With r2SCAN+rVV10, we obtain for hexagonal K$_{3}$P(0001) with a tetragonal Cu$_{2}$ZnGeSe$_{4}$(103) overlayer, lattice match 3 a work of separation per unit area of 1.06 J/m^2, a shortest nearest-neighbor distance across the interface of 2.14 Å and a potential step due to the interface dipole of 2.37 eV.